First-principles data

## Be2Al2O5 [C2221, orthorhombic]
r2SCAN results
net magnetic moment μ: 0.00 Bohr magnetons per atom

## ZnInAlS4 [Imma, orthorhombic]
r²SCAN+rVV10 results
net magnetic moment μ: 0.00 Bohr magnetons per atom

## YGeAsO6 [P-31c, trigonal]
r2SCAN results
net magnetic moment μ: 0.00 Bohr magnetons per atom

## CaAlO(BO3) [Pccn, orthorhombic]
r2SCAN results
net magnetic moment μ: 0.00 Bohr magnetons per atom

## Ba2SiO4 [P213, cubic]
r²SCAN0 results
net magnetic moment μ: 0.00 Bohr magnetons per atom

## Mg2PdO4 [Cmmm]
r2SCAN results
net magnetic moment μ: 0.00 Bohr magnetons per atom

## Mg6BeB2 [P31m, trigonal]
PBEsol results
net magnetic moment μ: 0.00 Bohr magnetons per atom

## Sc3GeTe2 [Immm]
r²SCAN+rVV10 results
net magnetic moment μ: 0.00 Bohr magnetons per atom

## BiOCl [R-3m, rhombohedral]
r²SCAN+rVV10 results
net magnetic moment μ: 0.00 Bohr magnetons per atom

## ScZrCu2 [Fm-3m, cubic]
r2SCAN results
net magnetic moment μ: 0.00 Bohr magnetons per atom

## Sr2AgCu2V3O12 [Fddd, orthorhombic]
r²SCAN+U results
remark: the magnetic order is undecided
net magnetic moment μ: 0.00 Bohr magnetons per atom

## Mo3AlC [Cmcm, orthorhombic]
r2SCAN results
net magnetic moment μ: 0.00 Bohr magnetons per atom